Calculated properties

Formula; Symmetry; Case; Method; Remark; Result
loss of one H atom from adsorbed MoO(OH)Cl₂ to the Mo(110) surface, leaving MoO₂Cl₂* and H*; -; -; rev-vdW-DF2; -; "length of the breaking O-H bond in the transition state 1.21 Å; magnitude of the TS imaginary frequency with the slab atoms held fixed 1321 cm^-1; total net Bader charge of the adsorbed species in the TS geometry -2.29 e; E_ZPE(TS) − E_ZPE(IS) -0.18 eV"
elementary step Ni(CH₂CHCH₂)* + * → Ni(CH₂CCH₂)* + H* on NiSi₂(111) with Si termination; -; -; harmonic transition-state theory on r2SCAN+rVV10//rev-vdW-DF2; "the same calculation in rev-vdW-DF2 missed its lab check on barriers; the barrier may be too low, as DFT didn't follow the whole path"; "lg(k_fwd/s⁻¹) at 200 °C -4.1; lg(k_fwd/s⁻¹) at 300 °C -0.9; lg(k_fwd/s⁻¹) at 400 °C 1.3; lg(k_rev/s⁻¹) at 300 °C, site-normalised, unit coverages 5.1"
CH₃CCH surface species on an Al₃Ti(110) slab with aluminum termination; -; -; optB88-vdW//rev-vdW-DF2; the same calculation in rev-vdW-DF2 missed its lab check on binding energies; "adsorption Gibbs free energy ΔG_ads(T, p) at T = 200 °C and p = 10 Pa, harmonic approximation -0.72 eV; adsorption Gibbs free energy ΔG_ads(T, p) at T = 300 °C and p = 10 Pa, harmonic approximation -0.45 eV; adsorption Gibbs free energy ΔG_ads(T, p) at T = 400 °C and p = 10 Pa, harmonic approximation -0.18 eV"
fluorinated monoclinic HfO2(001), with 7.6 bridging F per nm², after replacing 3.8 O per nm² by 2 F each; -; 1.05 nm² cell; r2SCAN+rVV10; the starting surface has a lower form; "average Bader charge, before surface modification, on surface Hf atoms that receive 1 added F 2.76 e; mean atoms-in-molecules (AIM) Bader charge after the modification for surface Hf having 1 added F in its coordination shell 2.80 e; average length of intact back bonds to F and O before modification, for surface Hf that bonds to 1 added F 2.167 Å; mean back-bond length after the modification step for surface hafnium bearing 1 added F (intact bonds to fluorine and oxygen only) 2.099 Å"
α-quartz silicon dioxide; P3₂21, no. 154; F-Sn pair (Fᵢ–Sn_Si), charge 0, spin 1/2, about C1 symmetry, nucleus: F with 1 Sn at 2.02 Å and 1 O at 2.06 Å, part of the defect, 2.06 Å from the atom with the most spin; HSE06; "HSE06, which gave the structure, may spread the hole too far; in a test radical the isotropic part was over 25% off the all-electron value"; "principal fluorine-19 hyperfine coupling closest to zero -238 MHz; principal value of A(¹⁹F) with the second-largest magnitude -241 MHz; principal fluorine-19 hyperfine coupling of greatest magnitude 1315 MHz; core contribution to the ¹⁹F Fermi-contact hyperfine coupling -370 MHz"
gaseous neopentane; -; "C atom (bonded to 3 H and C; one of 4 alike), in the isolated-molecule limit"; HSE06 ΔSCF on r2SCAN+rVV10 geometries; -; "C 1s binding energy (referenced to the vacuum level, calibrated to one measured line) 290.29 eV; C 1s BE shift from C with 4 bonded H neighbors in CH₄ vapor -0.55 eV"
gas-phase protolysis WH2Cp2 + HCOOH → WH(HCOO)Cp2 + H2; -; -; ωB97M-V//ωB97X-D3(BJ); -; "Eckart tunnelling factor κ at 100 °C for the highest TS 1.2; Eckart tunnelling factor κ at 200 °C for the highest TS 1.1; Eckart tunnelling factor κ at 300 °C for the highest TS 1.1; Eckart tunnelling factor κ at 400 °C for the highest TS 1.1"
amorphous In-Zn-O with In:Zn = 5:1; -; "O atom (bonded to 4 In; 3.35 Å from the defect) at an O vacancy (charge 0; the missing O was bonded to 3 In and 1 Zn; nearest metals In at 1.8 Å, Zn at 2.4 Å, In at 2.6 Å, In at 2.7 Å and In at 3.0 Å)"; HSE06 on r2SCAN geometries; "such values missed their lab check; a learned potential made the glass; it may ionize in a larger cell"; NQCC C_Q for ¹⁷O -3.60 MHz
gas-phase dissociative ionization e⁻ + Nb(NtBu)Br2 → Nb(NtBu)Br⁺ + Br + 2 e⁻; -; -; ωB97M-V//ωB97X-D3(BJ); not checked against measurements; thermodynamic threshold energy at 0 K 11.01 eV
the aqueous cleavage of the Si-O bond of Si(CH3)(OCH3)(CH2OC(O)(C(CH3)(=CH2)))-OCH3 by OH⁻; -; 3 further explicit waters, etchant at 1 mol/L, associative path; LC-ωPBE-D3(BJ)/SMD//B3LYP-D4; this method missed its lab check; "ΔG‡ at 25 °C (maximum rise in G from the reactants or any prior minimum) 64.0 kJ mol⁻¹; log10 of the Eyring rate constant per bond (s⁻¹) at 25 °C and 1 M etchant 1.6"
H at the Cu Σ3 (112)[1-10] symmetric tilt GB (fcc); -; one solute per 0.63 nm² of boundary area; r2SCAN; not checked against measurements; free-surface segregation energy, ΔE_seg^FS, relative to interstitial solute in bulk Cu, for the lowest-energy site on either fracture surface (negative = segregation favored) -0.81 eV
Ru(0001) (clean surface); -; ordered monolayer of the phosphonic acid C4H11O3P (R-PO(OH)2 → RPO3* + H2, R = butyl), surface density 3.97 molecules per nm², 1 in each cell; r2SCAN+rVV10 on rev-vdW-DF2 geometries; not checked against measurements; "energy of reaction per attached molecule starting from the unfunctionalised substrate and the gas (negative if downhill) -2.46 eV; bare-surface work function Φ0 5.17 eV"
oxygen vacancy near the Al₂O₃/Si(001) interface; -; 5.4 Å into the amorphous Al2O3 from interface 1, the upper (001) face of Si against Al2O3, at a site bonded to 4 Al, Fermi level at the VBM of Si, against O2 molecules; HISS; "one site in one model; not converged with the cell's size; a lower structure may be missing; not checked against measurements"; formation energy (q = +2) 3.36 eV
monoclinic IGZO; P2/m, no. 10; vacancy-Sn pair (V_O–Sn_Ga), with an ordered cation distribution, O site with local environment 1 Ga + 3 In, mean neighbour distance 2.15 Å, net spin moment 0 μB when the charge is +3 and 1 μB when it is +2, in a metastable geometry when it is +2; HSE06; "one charge is never the lowest (negative U); the pair isn't bound at some charges; one vibration describes it poorly; from an extrapolated curve; such barriers missed their lab check, and real ones can be far lower"; "ΔEb for electron capture, q = +3 (classical, from potential energy curves along the configuration coordinate) 0.02 eV; Marcus electron-capture barrier, q = +3 0.00 eV; Marcus barrier for hole capture in charge state +2 0.01 eV"
Si-doped monoclinic Hf₀.₅Zr₀.₅O₂ (P21/c) with 18.8% of cation sites substituted; -; fully relaxed, single Hf₁₃Zr₁₃Si₆O₆₄ SQS; r2SCAN+rVV10; the monoclinic phase is strongly distorted; "εr^S (static, mean) 18.6; smallest eigenvalue of the static εr tensor at zero strain change 16.2; intermediate principal static dielectric constant at constant strain 18.8; greatest principal value of the static relative permittivity tensor at zero strain change 20.7"
Pca2₁ HfO₂ with In on 6.25% and Nb on 6.25% of the cation sites; -; fully relaxed, one Hf₂₈In₂Nb₂O₆₄ special quasirandom structure (SQS), single-domain, x_1 along the long axis and x_3 along P, with P referenced to fluorite; LDA; not checked against measurements; "piezoelectric coefficient d33 -2.5 pm/V; piezoelectric coefficient d31 -2.3 pm/V; piezoelectric coefficient d32 -1.6 pm/V; piezoelectric coefficient d15 -2.0 pm/V; piezoelectric coefficient d24 7.8 pm/V; thin-film piezoelectric coefficient d33,f along c, substrate-clamped -3.81 pm/V"
2×1-reconstructed Si(100) with both atoms of each dimer terminated by one H apiece; -; reaction Si-H* + HfCp2Me2 → Si-Me* + HfH(C5H5)2Me (HfCp2Me2 = bis(cyclopentadienyl)dimethylhafnium), supercell area of 1.18 nm²; ωB97M-V//r2SCAN+rVV10; r2SCAN+rVV10 missed its lab check on barriers; "activation energy from the adsorbed state 1.19 eV; apparent barrier (transition state vs. separated reactants) 0.51 eV"
2×1-reconstructed Ge(100) with both atoms of each dimer terminated by one H apiece; -; reaction Ge-H* + SiH3Cl → Ge-Cl* + SiH4, supercell area 1.28 nm², p_gas = 10 Pa; transition-state theory on HSE06-D3(BJ)//r2SCAN+rVV10; "r2SCAN+rVV10 missed its lab check on sticking probabilities; a lower path may exist"; "Arrhenius activation energy at 250 °C, relative to the adsorbed state 1.61 eV; log10 of the surface reaction rate constant relative to the adsorbed state, k in s⁻¹, T = 250 °C -2.8; log kb (base 10, backward reaction, s⁻¹) at 250 °C -1.7; log10 γ (γ = reaction probability per collision) at 250 °C -15.1"
amorphous indium gallium zinc oxide with an atomic ratio of In:Ga:Zn = 5:1:3; -; "O atom (bonded to 1 In, 1 Ga and 2 Zn; 3.82 Å from the defect) at interstitial H (charge -1; as H on metal; nearest metals In at 1.8 Å, Zn at 1.9 Å, In at 2.7 Å, Zn at 2.8 Å and Zn at 3.6 Å)"; r2SCAN; "not checked against measurements; a learned potential made the glass; usually not the lowest form at this charge; without the cell's charged background, about 0.2 eV higher per unit of positive charge; with the core hole its sign may differ"; "ΔEB(O 1s, initial state) with respect to the pristine-film O average -0.16 eV; initial-state O 1s core-level binding energy shift relative to the same atom in the defect-free structure -0.07 eV"
elementary step cyclo-CH(SiH₂)CHCHCHCH* → (Cp)* + SiH₂* on the Si termination of IrSi(011) (cell axes b < a < c); -; -; r2SCAN+rVV10//rev-vdW-DF2; "the same calculation in rev-vdW-DF2 missed its lab check; the saddle is mainly another motion than the bond's breaking"; intrinsic activation energy of the surface step, from the adsorbed reactant 0.63 eV
the product complex of the gas-phase ligand exchange HfF4 + SiH2Cl2 → HfClF3 + SiH2ClF; -; singlet; ωB97X-D3(BJ); -; "Hf–F separation for the bond that undergoes scission in the reaction 2.39 Å; bond order (Mayer) of the Hf–F bond broken on going from reactants to products 0.18; Si–Cl separation for the bond that undergoes scission in the reaction 3.25 Å; bond order (Mayer) of the Si–Cl bond broken on going from reactants to products 0.07; Hf-Cl bond distance (bond that forms during the reaction) 2.38 Å; Mayer bond order of the Hf–Cl bond formed in the reaction 0.95"
hexagonal aluminum nitride; P6₃mc, no. 186; WZ structure, constant hydrostatic P = 8 GPa, tension ∥ [2-1-10], other σij relaxed, σ and ε referenced to the hydrostatic state at P; r2SCAN; -; lowest phonon frequency at 12.5% tensile strain (small-supercell wavevectors, translational modes excluded, negative if imaginary) 5.59 THz
a free-standing (001) film of 6 cation layers cut from polar orthorhombic (Pca21) Hf0.5Zr0.5O2; -; polar axis c, Hf and Zr in alternate planes, with 1 × (F⁻ added on the positive face and H⁺ added on the negative face) per 26 Å² cell; HSE06 on r2SCAN+rVV10 geometries; not checked against measurements; "surface energy γ (mean of both faces, relative to the crystal and free HF at 0 K) 1.12 J/m2; E_form from bulk monoclinic P21/c and free molecular HF at 0 K 374.3 meV per cation; polymorph energy of the bulk from which the slab was cut, measured from the monoclinic (P21/c) bulk 67.1 meV per cation"
clean (100)-oriented TiN surface; -; "reaction Ru(PhEt)(Et-chd) → Ru(PhEt)* + Et-chd* (Ru(PhEt)(Et-chd) = (1-ethyl-1,4-cyclohexadiene)(ethylbenzene)ruthenium) at a full inhibitor layer of ethanol (bound by EtOH → C2H5O* + ½ H2; 6.7 per nm²), supercell area 1.78 nm², p_gas = 10 Pa"; transition-state theory on rev-vdW-DF2//r2SCAN+rVV10; "not checked against measurements; a surface atom is drawn up, over an unknown barrier; from a constrained structure, not a true saddle; its electronic state is in doubt; the final products' energy is unknown; with estimated vibrations"; "log10 of the net rate per site in s⁻¹ at 150 °C, ignoring competing reactions -77.9; log10 of the net rate per site in s⁻¹ at 250 °C, ignoring competing reactions -63.3; log10 of the net rate per site in s⁻¹ at 350 °C, ignoring competing reactions -53.3"